PBEsol run on Ag2O3 [Fdd2, #43], Hf(Ag) center, 1 in 12 finished: substitution energy = -9.46 eV
r2SCAN run on Hf4GaGeC2 [P-6m2, #187], Y(Hf) center (site 2 of 2), 1 in 16 finished: substitution energy = 0.64 eV
r2SCAN run on paratellurite (TeO2), Pd(Te) center, 1 in 8 finished: substitution energy = 3.45 eV
r2SCAN run on CoSn2 [I4/mcm, #140], Pt(Sn) center, 1 in 16 finished: substitution energy = 0.02 eV
rVV10 run on Ge2BiSb3Te8 [Cm, #8], Sn(Sb) center (site 2 of 3), 1 in 9 finished: substitution energy = -0.25 eV
r2SCAN+D3(BJ)-ATM run on Bi6TeO12 [R-3], S substituting for O (next to 1 Te), 1 in 24 finished: substitution energy = 2.49 eV
r2SCAN run on Cr3GaN [R-3m, #166], Si(Ga) center, 1 in 7 finished: substitution energy = -0.28 eV
HSE06 run on Mg5ZnIn2 [C2/m, #12], Cd(In) center, 1 in 8 (remark: doubtful: it includes the strain energy of another functional's geometry) finished: substitution energy = 0.02 eV
r2SCAN+D3(BJ) run on MoAl5 [C2/c, #15], Sr(Mo) center, 1 in 6 finished: substitution energy = 4.66 eV
PET-OMat-S (machine-learned potential) run on L12 Pt3Ag [Pm-3m, #221], Au(Pt) center, 1 in 24 finished: substitution energy = 0.09 eV
PBEsol run on Cu2HgI4 [P-42m], S substituting for I, 1 in 16 finished: substitution energy = 0.68 eV
MACE-MPA-0 (machine-learned potential) run on Mg3Y3CuSi2 [P-62m, #189], Hf(Y) center, 1 in 9 finished: substitution energy = 0.81 eV
HSE06 run on BaCaZnSe3 [Cmcm, #63], La(Ba) center, 1 in 6 (remark: doubtful: it includes the strain energy of another functional's geometry) finished: substitution energy = 1.28 eV
r2SCAN run on zinc-blende SiGe, Re(Si) center, 1 in 27 finished: substitution energy = 3.22 eV
r2SCAN+SOC run on Zr2WTi2C5 [R3m], Al substituting for Zr (site 1 of 2), 1 in 8 (remark: doubtful: it includes the strain energy of another functional's geometry) finished: substitution energy = 3.13 eV
r2SCAN+SOC run on HgZnSeTe [P-4m2, #115], In(Zn) center (next to 4 Te), 1 in 8 (remark: doubtful: it includes the strain energy of another functional's geometry) finished: substitution energy = 0.89 eV
r2SCAN+SOC run on Ti2Te3 [R-3, #148], As(Te) center, 1 in 18 (remark: doubtful: it includes the strain energy of another functional's geometry) finished: substitution energy = 0.13 eV
PBEsol run on MnFe2Co2Ni7 [P4/mmm, #123], Pt(Co) center, 1 in 8 finished: substitution energy = -0.36 eV
HSE06 run on V5S4 [I4/m, #87], Br(S) center, 1 in 12 (remark: doubtful: it includes the strain energy of another functional's geometry) finished: substitution energy = 2.52 eV
SevenNet-0+D3(BJ) (machine-learned potential) run on LaF3 [P-3c1, #165], Cl(F) center (next to 6 F and 3 La), 1 in 54 finished: substitution energy = 2.59 eV
HSE06 run on half-Heusler TiPtGe [F-43m, #216], Cr(Ge) center, 1 in 8 finished: substitution energy = 3.34 eV
PET-OMat-S (machine-learned potential) run on marcasite-type RuN2, Ni(Ru) center, 1 in 8 finished: substitution energy = 0.03 eV
r2SCAN run on SrRhZnIn [R3m, #160], Pt(Rh) center, 1 in 8 finished: substitution energy = -0.88 eV
PBEsol run on Rb3IrO4 [I4/mmm, #139], Pt(Ir) center, 1 in 4 finished: substitution energy = 1.11 eV
PBEsol run on Cu2HgSnS4 [I-42m, #121], Ag(Hg) center, 1 in 4 finished: substitution energy = 0.17 eV
PBEsol run on Cs2LiRhCl6 [P-3m1], Br substituting for Cl, 1 in 18 finished: substitution energy = 0.31 eV
PET-OMat-S (machine-learned potential) run on CuSbF6 [Fm-3m, #225], P(Sb) center, 1 in 4 finished: substitution energy = -1.23 eV
SevenNet-l3i5+D3(BJ) (machine-learned potential) run on Sn2GeS3Se3 [P3m1, #156], Cl(Se) center (site 2 of 3), 1 in 12 finished: substitution energy = -1.14 eV
PET-OMat-S (machine-learned potential) run on PtS [P42/m], Zr substituting for Pt (site 1 of 3), 1 in 16 finished: substitution energy = -2.17 eV
optPBE-vdW run on AgCrTiS4 [P2/m, #10], Cd(Cr) center, 1 in 4 (remark: doubtful: it includes the strain energy of another functional's geometry) finished: substitution energy = 2.10 eV
HSE06 run on Nb2AlC MAX phase, Sb(Nb) center, 1 in 16 finished: substitution energy = 5.27 eV
r2SCAN run on tau4-FeAl3Si2 [Pbcn, #60], Sb(Si) center, 1 in 8 finished: substitution energy = 0.83 eV